DFT results

According to PBEsol on HSE06 geometries, the point defect Ir$_{Ti}$ in tetragonal SrTiO$_3$ (I4/mcm) (charge +1, spin 1, about C1 symmetry, nucleus: Ti with 6 O at 1.86 to 2.11 Å, 3.99 Å from the atom with the most spin, mean of 2 alike) (remark: hardly checked against measurements for such a metal; some of the distortion may be the host's own) has an A$_{iso}$(⁴⁷Ti) of 0.52 MHz and an axial component of the ⁴⁷Ti hyperfine tensor, (A∥ − a$_{iso}$)/2 of -0.06 MHz.
At the r2SCAN on HSE06 geometries level, Mg$_{Ti}$-Va$_{O}$ in rutile TiO$_2$ (P4$_2$/mnm) (charge +1, spin 1/2, about C1 symmetry, nucleus: Ti with 6 O at 1.86 to 2.04 Å, 4.51 Å from the atom with the most spin) (remark: this charge is never the stable one; in a test radical the isotropic part was over 25% off the all-electron value) shows an A$_{iso}$(⁴⁷Ti) of -0.41 MHz and an axial component of the ⁴⁷Ti hyperfine tensor, (A∥ − a$_{iso}$)/2 of -0.12 MHz.